Relaxed structures from a DFT study of the reaction SiH2I2* → SiH2I* + I* on Ru/Si-terminated CsCl-type RuSi(110) precovered with 5.1 I per nm²

They can include metastable forms and reference structures, such as a clean host or a free molecule. Learned potentials proposed many of the starting structures, and made any amorphous part.

A slab (I5Ru32Si32), relaxed in rev-vdW-DF2 with the first 32 atoms held:
69
Lattice="10.1525 0 0 -3.3842 9.5719 0 0 0 25" pbc="T T F"
Ru 0.846 1.196 6
Si 3.384 1.196 6
Ru 5.922 1.196 6
Si 8.46 1.196 6
Si 0 3.59 6
Ru 2.538 3.59 6
Si 5.076 3.59 6
Ru 7.614 3.59 6
Ru -0.846 5.982 6
Si 1.692 5.982 6
Ru 4.23 5.982 6
Si 6.768 5.982 6
Si -1.692 8.375 6
Ru 0.846 8.375 6
Si 3.384 8.375 6
Ru 5.922 8.375 6
Si 0 0 8.072
Ru 2.538 0 8.072
Si 5.076 0 8.072
Ru 7.614 0 8.072
Ru -0.846 2.393 8.072
Si 1.692 2.393 8.072
Ru 4.23 2.393 8.072
Si 6.768 2.393 8.072
Si -1.692 4.786 8.072
Ru 0.846 4.786 8.072
Si 3.384 4.786 8.072
Ru 5.922 4.786 8.072
Ru -2.538 7.179 8.072
Si 0 7.179 8.072
Ru 2.538 7.179 8.072
Si 5.076 7.179 8.072
Ru 0.863 1.191 10.113
Ru 5.921 1.185 10.092
Ru 2.523 3.587 10.098
Ru 7.629 3.594 10.099
Ru -0.86 5.989 10.12
Ru 4.212 5.997 10.097
Ru 0.829 8.388 10.126
Ru 5.922 8.371 10.114
Si 3.382 1.197 10.197
Si 8.466 1.19 10.165
Si 0.004 3.595 10.207
Si 5.072 3.597 10.152
Si 1.683 5.992 10.176
Si 6.759 5.991 10.198
Si -1.699 8.371 10.213
Si 3.384 8.371 10.219
Ru 4.28 2.41 12.132
Si 6.763 2.4 12.15
Ru 5.912 4.748 12.13
Ru 2.554 0.038 12.225
Si 5.106 0.002 12.221
Ru 7.651 0.038 12.167
Ru 9.302 2.334 12.165
Si 1.686 2.42 12.243
Si -1.671 4.763 12.225
Ru 0.9 4.806 12.174
Si 3.396 4.788 12.165
Ru 2.512 7.134 12.19
Ru 7.607 7.129 12.199
Si -0.061 7.209 12.233
Si -3.344 9.543 12.161
Si 5.047 7.191 12.387
I 8.202 1.431 14.608
I 4.677 3.785 14.575
I 1.287 6.262 14.594
I 6.601 7.241 14.79
I 2.7 0.297 14.921
